Simulation summary

LAK on r²SCAN geometries gives a Ga atom (neighbours O at 1.85, 1.93, 1.95 and 2.05 Å; H at 1.65 Å; nearest metal Ga at 2.85 Å; 1.65 Å from the defect) at an O vacancy with two H 4.0 and 5.8 Å away (charge +2; as one H on metal and a hydroxyl; the missing O was bonded to 3 Ga; the metals nearest to the vacant site are Ga at 2.1 Å, Ga at 2.2 Å, Ga at 2.6 Å, Ga at 2.8 Å and Ga at 3.0 Å) in amorphous oxide of In and Ga in the atomic ratio 1:5 (remark: such values missed their lab check; a learned potential made the glass; includes a lasting rearrangement of the glass) a nuclear quadrupole coupling constant C_Q of ⁷¹Ga of -16.0 MHz and an electric-field-gradient (EFG) asymmetry η of 0.79.
LAK on r²SCAN geometries predicts that a Ga atom (bonded to 4 O; 2.50 Å from the defect) at an O vacancy holding two H (charge 0; as two H on metals; the missing O was bonded to 3 Ga; nearest metals Ga at 1.7 Å, Ga at 1.9 Å, Ga at 2.0 Å, Ga at 3.2 Å and Zn at 3.2 Å) in amorphous oxide of Ga and Zn in the atomic ratio 5:1 (remark: such values missed their lab check; a learned potential made the glass; includes a lasting rearrangement of the glass) has a nuclear quadrupole coupling constant C_Q of ⁷¹Ga of 16.5 MHz.